* TaMo3W2Al2 [I4mm]: LAK density of states within about 0.4 eV of the Fermi energy 0.771 states/eV per atom